Simulation summary

Task: estimate the r2SCAN+rVV10 result for ordered LaI0.5Cl2.5 [Pm, no. 6].
Answer: electron mass (along [101]) 25 m_e and electron mass (at 2° from [10−1]) 39 m_e

Task: estimate the r2SCAN+rVV10 result for Fr2RbNbTe4 (francium rubidium niobium telluride) [I-42m, no. 121].
Answer: electron mass (in the ab plane) 0.90 m_e and electron mass (along c) 0.99 m_e

Q: What does r2SCAN+rVV10 give for C4H14N2O6S2Zn [C2/c, no. 15]?
A: The electron mass (at 15° from the normal to the ab plane) is 2.5 m_e, the electron mass (at 15° from a) is 6.0 m_e and the electron mass (along b) is 6.5 m_e.

Task: estimate the r2SCAN result for ErOF [R-3m].
Answer: electron mass (in the ab plane) 0.92 m_e

Q: What does r2SCAN+rVV10 give for InOF [Pmmn, no. 59]?
A: The electron mass (along b) is 0.28 m_e, the electron mass (along a) is 0.29 m_e and the electron mass (along c) is 0.33 m_e.

Task: estimate the r2SCAN+rVV10 result for Rb2AgRhBr6 [P-3m1].
Answer: electron mass (in the ab plane) 0.73 m_e and electron mass (along c) 5.9 m_e

Q: What does r2SCAN+rVV10 give for In3NpCl7 (indium neptunium chloride) [Cm, no. 8]?
A: The electron mass (at 10° from a) is 24 m_e, the electron mass (along b) is 31 m_e and the electron mass (at 10° from the normal to the ab plane) is 31 m_e.

Task: estimate the r2SCAN+rVV10 result for Al2GeCl8 [C2/m, no. 12].
Answer: electron mass (at 4° from [10−1]) 1.1 m_e, electron mass (at 29° from the normal to the ab plane) 1.4 m_e and electron mass (along b) 2.7 m_e

Q: What does r2SCAN give for LuZn3P3 [P63/mmc]?
A: The electron mass (in the ab plane) is 0.28 m_e and the electron mass (along c) is 29 m_e.

Q: What does r2SCAN+rVV10 give for C8H8Br2O6 [P21/c, no. 14]?
A: The electron mass (along b) is 2.6 m_e, the electron mass (at 20° from c) is 4.0 m_e and the electron mass (at 10° from [101]) is 5.2 m_e.

In the lab, CdO (Fm-3m) shows an electron mass of 0.2 m_e (300 K).
Q: What does r2SCAN give for CdO (cadmium oxide) [P63/m, no. 176]?
A: The electron mass (in the ab plane) is 0.19 m_e and the electron mass (along c) is 0.14 m_e.

Task: estimate the r2SCAN+rVV10 result for Na3AlBi2 intermetallic [Ibam, no. 72].
Answer: electron mass (along a) 0.41 m_e, electron mass (along b) 0.52 m_e and electron mass (along c) 0.76 m_e

Q: What does r2SCAN+rVV10 give for C6H13Cl2CoN5O4 [P-1, no. 2]?
A: The electron mass (along a) is 5.3 m_e.

Q: What does r2SCAN+rVV10 give for ordered Sr0.5Ca0.5S [P63/mmc, no. 194]?
A: The electron mass (in the ab plane) is 0.57 m_e and the electron mass (along c) is 0.45 m_e.

Task: estimate the r2SCAN+rVV10 result for CsSrCuBr4 [P21/m].
Answer: electron mass (along c) 0.33 m_e, electron mass (along b) 0.35 m_e and electron mass (normal to the bc plane) 0.38 m_e

Q: What does r2SCAN+rVV10 give for Tl3Ge2Cl7 [I4/mmm, no. 139]?
A: The electron mass (in the ab plane) is 0.20 m_e.